amorphous In-Zn oxide (In:Zn = 2:1), In atom (bonded to 5 O; 3.73 Å from the defect) at an O vacancy (charge +2; the missing O was bonded to 3 In and 1 Zn; nearest metals Zn at 2.0 Å, In at 2.4 Å, In at 2.5 Å, In at 2.6 Å and In at 3.3 Å); HSE06 on r2SCAN geometries (remark: such values missed their lab check, which had only other elements; a learned potential made the glass); ¹¹⁵In quadrupolar coupling constant C_Q: -263 MHz
O-site Cl dopant in a-InGaZnO$_4$, at an O site originally bonded to Ga at 1.83 Å, Zn at 1.93 Å, Zn at 1.96 Å; hybrid DFT (HSE06) (remark: a learned potential made the glass; not checked against measurements; one site in one model; one of its charges may have a lower form; includes a lasting rearrangement of the glass); (1+/1−) CTL below the CBM: -1.51 eV
uncovered (111) face of rhodium, band of the symmetric Rh-C stretch of CH bonded to two C and Rh (mixed with the skeletal bend at CH bonded to two C and Rh; 2 modes per cell) at the reacting site after the step RuCp2 → Ru(C5H5)* + C5H5*, 1.0 nm² cell; DFT (PBEsol) (remark: the product may have lower forms); mean internuclear distance r of the bonds taking part in the stretch: 2.157 Å
amorphous In-Zn oxide (In:Zn = 1:2), O atom (neighbours Zn at 1.89 Å (which has 4 O), Zn at 1.92 Å (4 O), Zn at 2.04 Å (3 O), Zn at 2.10 Å (4 O); 2.46 Å from the defect) at an O vacancy holding one H (charge -1; as H on metal; the missing O was bonded to 4 Zn; nearest metals Zn at 1.6 Å, Zn at 1.6 Å, Zn at 1.8 Å, Zn at 2.1 Å and Zn at 3.3 Å); HSE06 on r2SCAN geometries (remark: such values missed their lab check; a learned potential made the glass; it may ionize in a larger cell; metals trap two of the electrons, and in HSE06 such forms are almost never as stable as charge +1); ¹⁷O quadrupolar coupling constant C_Q: -2.38 MHz; η$_Q$: 0.41